Ta14Nb4W6GeS3 (P4mm)
functional: DFT-PBEsol
magnetic moment: 0.00 μB per atom

LiSrBiMoO6 (R3)
functional: DFT-r2SCAN
magnetic moment: 0.00 μB per atom

MgAl2S4 (P-3m1)
functional: r2SCAN+rVV10
magnetic moment: 0.00 μB per atom

Zn2ZrTe4 (R-3m)
functional: DFT-r2SCAN
magnetic moment: 0.00 μB per atom

SrGeP2 (P41212)
functional: r2SCANh
magnetic moment: 0.00 μB per atom

ScTc (Pm-3m)
functional: DFT-r2SCAN
remark: the magnetic order is undecided
magnetic moment: 0.00 μB per atom

Ca2MgPd13Si2 (P4mm)
functional: DFT-r2SCAN
magnetic moment: 0.00 μB per atom

Sr2ZrGeO6 (Ima2)
functional: DFT-r2SCAN
magnetic moment: 0.00 μB per atom

Nb3S4 (P63/m)
functional: B3LYP
magnetic moment: 0.00 μB per atom

RbYTe4 (P4/nbm)
functional: r2SCAN+rVV10
magnetic moment: 0.00 μB per atom

La2MgHfO6 (P21/c)
functional: DFT-r2SCAN
magnetic moment: 0.00 μB per atom

Ni3MnO6 (R3)
functional: r2SCAN+U
magnetic moment: 0.10 μB per atom

Ca5O(PO4)3 (P63/m)
functional: DFT-r2SCAN
magnetic moment: 0.00 μB per atom

NaLi3Si4O10 (C2/m)
functional: r2SCAN+rVV10
magnetic moment: 0.00 μB per atom

Ta4Co2N (Fd-3m)
functional: DFT-r2SCAN
magnetic moment: 0.43 μB per atom

NaSrMoReO8 (I-4)
functional: DFT-HSE06
magnetic moment: 0.00 μB per atom